Calculated properties

HSE06-D3(BJ)//r²SCAN+rVV10 with a ωB97M-V cluster correction predicts that the etch step (*O)(*Si)(*SiF)SiF + HF(g) → (*Si)(*SiF)SiF2···*OH (HF adding across the Si-O back bond; O inserted in one of its back bonds) on Si(100)-(2×1), with one F on each dimer atom (1.18 nm² cell) (remark: not checked against measurements) has an energy change on adsorption of the intact reactant (negative if bound) of -0.36 eV and a reaction energy ΔEr (product relative to isolated reactants) of 0.38 eV.